Computed values

1. SrNb4O6 (P4/mmm, tetragonal), crystal structure from r2SCAN: PBEsol + Boltzmann transport with a constant mean free path (remark: not checked against measurements) orbital magnetoresistance with the field perpendicular to the current (three-axis average, field × mean free path = 100 T nm) 2.3 %, orbital magnetoresistance with the field perpendicular to the current (three-axis average, field × mean free path = 1000 T nm) 96 %, orbital magnetoresistance with field parallel to current (average of three axes, B times mean free path = 100 T nm) 1.3 %, orbital magnetoresistance with field parallel to current (average of three axes, B times mean free path = 1000 T nm) 17 %
2. ScRhSi2 (Pnma, orthorhombic), r²SCAN geometry, b < a < c setting: r²SCAN + Boltzmann transport with a constant mean free path (remark: not checked against measurements) orbital magnetoresistance with the field perpendicular to the current (three-axis average, field × mean free path = 100 T nm) 3.1 %, orbital magnetoresistance with the field perpendicular to the current (three-axis average, field × mean free path = 1000 T nm) 73 %, orbital magnetoresistance with field parallel to current (average of three axes, B times mean free path = 100 T nm) 1.3 %, orbital magnetoresistance with field parallel to current (average of three axes, B times mean free path = 1000 T nm) 22 %
3. La3Ni2B2N3 (I4/mmm), r2SCAN structure: PBEsol + Boltzmann transport with a constant mean free path (remark: not checked against measurements) orbital magnetoresistance with the field perpendicular to the current (three-axis average, field × mean free path = 100 T nm) 2.3 %, orbital magnetoresistance with the field perpendicular to the current (three-axis average, field × mean free path = 1000 T nm) 58 %, orbital magnetoresistance with field parallel to current (average of three axes, B times mean free path = 100 T nm) 1.0 %, orbital magnetoresistance with field parallel to current (average of three axes, B times mean free path = 1000 T nm) 20 %
4. AuCu3-type YTl3 (Pm-3m), r2SCAN structure: LAK + Boltzmann transport with a constant mean free path (remark: not checked against measurements) orbital magnetoresistance with the field perpendicular to the current (three-axis average, field × mean free path = 100 T nm) 3.5 %, orbital magnetoresistance with the field perpendicular to the current (three-axis average, field × mean free path = 1000 T nm) 56 %, orbital magnetoresistance with field parallel to current (average of three axes, B times mean free path = 100 T nm) 1.9 %, orbital magnetoresistance with field parallel to current (average of three axes, B times mean free path = 1000 T nm) 30 %